First-principles data

r2SCAN on r2SCAN+rVV10 geometries gives a surface Si atom (bonded to O and 2 C, and to O of the adsorbate; 1.3 Å below the adsorbate-free surface's top heavy atom) beside reacted HCOOH (turned into C2H5O2 (with CH3 from the slab, on Si)) on (101) face of alpha-cristobalite SiO2 with 2.4 O-bound trimethylsilyl groups and 2.4 OH groups per square nanometre (surface coverage 0.61 nm⁻²) (remark: one of several forms of this termination; other products may be lower) an atoms-in-molecules (AIM) charge on Si in the ground state of 3.01 e and a Bader charge of Si with the core hole (hole charge included) of 2.60 e.

r2SCAN on r2SCAN+rVV10 geometries predicts that a surface Si atom (bonded to 3 Si, and to F of the adsorbate; 3.2 Å below the adsorbate-free surface's top heavy atom) beside reacted NF3 (split into N (on Si) and 3 × F (on Si)) on (2×1)-reconstructed Si(100) surface with each dimer atom capped by one Cl (surface coverage 0.85 nm⁻²) (remark: other products may be lower) has an atoms-in-molecules (AIM) charge on Si in the ground state of 0.70 e and a Bader charge of Si with the core hole (hole charge included) of -0.37 e.

r2SCAN on r2SCAN+rVV10 geometries gives a surface Si atom (bonded to 3 N, and to F of the adsorbate; 1.8 Å below the adsorbate-free surface's top heavy atom; Si-N 1.73 to 1.76 Å, Si-adsorbate F 1.61 Å) beside reacted F2 (split into 2 × F (on Si)) on amorphous Si3N4 (NH2: 4.3 nm⁻², NH: 4.3 nm⁻²) (surface coverage 0.86 nm⁻²) (remark: one small patch, and a learned potential made the glass; the surface is metastable, as it has a lower form; other products may be lower) an atoms-in-molecules (AIM) charge on Si in the ground state of 3.10 e and a Bader charge of Si with the core hole (hole charge included) of 3.05 e.